{"compound": "F⁻-induced scission of the Ge-H bond of GeH(GeH3)(OH)-H (a Ge model cluster) in water", "system": "3 additional explicit H₂O, etchant at 1 mol L⁻¹, associative reaction path", "method": "LC-ωPBE-D3(BJ)/SMD//B3LYP-D4", "remark": "this method missed its lab check; rough, as its top isn't a saddle; ωB97M-V's barriers for Ge and SiGe are far above those from measured etch rates", "Δ‡G at 25 °C (greatest increase from the reactants or any preceding local minimum) [kJ mol⁻¹]": 156.3, "per-bond log10 TST rate (rate in s⁻¹) for 1 M etchant at T = 25 °C": -14.6}
{"compound": "aqueous cleavage of the Si-Cl bond of Si(OSiH3)(OH)2-Cl (a cluster model of SiO2 with leftover Cl) by water (helped by HF)", "system": "3 additional explicit H₂O, etchant at 1 mol L⁻¹, associative reaction path", "method": "ωB97M-V/C-PCM//B3LYP-D4", "remark": "this method missed its lab check", "Δ‡G at 25 °C (greatest increase from the reactants or any preceding local minimum) [kJ mol⁻¹]": 51.5, "per-bond log10 TST rate (rate in s⁻¹) for 1 M etchant at T = 25 °C": 3.8}
{"compound": "rupture of the Si–F bond in SiH3-F by hydrolysis in aqueous medium with HF as promoter", "system": "3 additional explicit H₂O, etchant at 1 mol L⁻¹, associative reaction path", "method": "DLPNO-CCSD(T)/CBS//B3LYP-D4 plus ωB97M-V/SMD solvation", "remark": "this method missed its lab check", "Δ‡G at 25 °C (greatest increase from the reactants or any preceding local minimum) [kJ mol⁻¹]": 75.3, "per-bond log10 TST rate (rate in s⁻¹) for 1 M etchant at T = 25 °C": -0.4}
{"compound": "aq. HO2⁻ oxidation of Si(SiH3)2(OH)-SiH3 (Si-Si bond, Si cluster model)", "system": "1 further explicit water, etchant at 1 mol/L, multistep oxidation", "method": "LC-ωPBE-D3(BJ)/SMD//B3LYP-D4", "remark": "this method missed its lab check; with so few waters the separated reactants lie too high, so the etchant seems too reactive", "Δ‡G at 25 °C (greatest increase from the reactants or any preceding local minimum) [kJ mol⁻¹]": 29.6, "per-bond log10 TST rate (rate in s⁻¹) for 1 M etchant at T = 25 °C": 7.6}
{"compound": "Ga-O bond breaking by H3PO4(aq) in Ga2O3 modeled as a Ga(OH)2(H2O)-OGa(OH)2(H2O) cluster", "system": "with 3 extra explicit water molecules and 1 M etchant, route where the new group first attaches to the metal", "method": "ωB97M-V/C-PCM//B3LYP-D4", "remark": "this method missed its lab check; the metal has fewer neighbors than in many solids, so may react far more easily than its film; the metal may hold too few waters; ωB97M-V's barriers on metals are below measured ones; forms with a further bridge, which can be much lower, were left out", "Δ‡G at 25 °C (greatest increase from the reactants or any preceding local minimum) [kJ mol⁻¹]": 44.8, "per-bond log10 TST rate (rate in s⁻¹) for 1 M etchant at T = 25 °C": 5.0}
{"compound": "Si–Sn oxidation by HO2⁻(aq) in SiGeSn modeled as the SiH2(OH)-SnH3 cluster", "system": "3 extra explicit H2O, [etchant] = 1 M, multistep oxidation pathway", "method": "DLPNO-CCSD(T)/CBS//B3LYP-D4 plus ωB97M-V/SMD solvation", "remark": "this method missed its lab check", "Δ‡G at 25 °C (greatest increase from the reactants or any preceding local minimum) [kJ mol⁻¹]": 36.7, "per-bond log10 TST rate (rate in s⁻¹) for 1 M etchant at T = 25 °C": 6.4}
{"compound": "aqueous-phase Si–N bond scission by HF + H3O⁺ in the SiCN model cluster Si(NH2)3-N(CH3)2", "system": "microsolvated by 3 additional H2O, c(preassociated etchant) = 1 mol/L, associative path", "method": "PBE0-D3(BJ)/SMD//B3LYP-D4", "remark": "this method missed its lab check; probably overstates the barrier, as another protonated group would leave first; ωB97M-V's Si-N barriers are far below those from measured etch rates", "Δ‡G at 25 °C (greatest increase from the reactants or any preceding local minimum) [kJ mol⁻¹]": 44.3, "log10 of the reaction rate per bond in 1/s from the Eyring equation at 25 °C with the preassociated etchant complex at 1 M": 5.0}
{"compound": "aqueous cleavage of the Si-O bond of SiF2-O in the ring SiF2O(SiH2O)4 (a cluster model of SiO2) by water", "system": "microsolvated by 3 additional waters, in pure water, associative channel", "method": "ωB97M-V/C-PCM//B3LYP-D4", "remark": "this method missed its lab check", "Δ‡G at 25 °C (greatest increase from the reactants or any preceding local minimum) [kJ mol⁻¹]": 51.2, "common logarithm of the transition-state theory (TST) rate per bond per second in pure water at 25 °C": 3.8}
{"compound": "Si-O scission by HO2⁻(aq) (no O-O scission in the anion, SiO2 modeled as the cluster Si(OH)F2-OSiH3)", "system": "3 additional explicit H₂O, etchant at 1 mol L⁻¹, associative reaction path", "method": "LC-ωPBE-D3(BJ)/SMD//B3LYP-D4", "remark": "this method missed its lab check", "Gibbs energy of activation at 25 °C taken as the largest increase from the reactants or any preceding minimum on or off the reaction path [kJ mol⁻¹]": 82.2, "per-bond log10 TST rate (rate in s⁻¹) for 1 M etchant at T = 25 °C": -1.6}
{"compound": "the aqueous cleavage of the B-O bond of [B(OH)F2-OSiH3]⁻ (a cluster model of borosilicate glass) by F⁻", "system": "3 further explicit waters, etchant at 1 mol/L, dissociative path", "method": "ωB97M-V/C-PCM//B3LYP-D4", "remark": "this method missed its lab check; continuum solvation is poor at so high a charge", "Δ‡G at 25 °C (greatest increase from the reactants or any preceding local minimum) [kJ mol⁻¹]": 132.6, "per-bond log10 TST rate (rate in s⁻¹) for 1 M etchant at T = 25 °C": -10.4}
{"compound": "wet-etch reaction in which HF in water breaks the Si-Si bond of silicon modeled as a Si(SiH3)2(OH)-SiH3 cluster", "system": "6 additional explicit H₂O, etchant at 1 mol L⁻¹, associative reaction path", "method": "r²SCAN-D4/SMD//B3LYP-D4", "remark": "this method missed its lab check", "Δ‡G at 25 °C (greatest increase from the reactants or any preceding local minimum) [kJ mol⁻¹]": 93.6, "per-bond log10 TST rate (rate in s⁻¹) for 1 M etchant at T = 25 °C": -3.6}
{"compound": "Si-Ge bond oxidation by H2O2(aq) (SiGe under native oxide, cluster model Si(OSiH3)3-GeH3)", "system": "3 further explicit waters, etchant at 1 mol/L, a second alternative to the lowest path found, one-step oxidation", "method": "ωB97M-V/SMD//B3LYP-D4", "remark": "this method missed its lab check; ωB97M-V's barriers for Ge and SiGe are far above those from measured etch rates", "Δ‡G at 25 °C (greatest increase from the reactants or any preceding local minimum) [kJ mol⁻¹]": 117.3}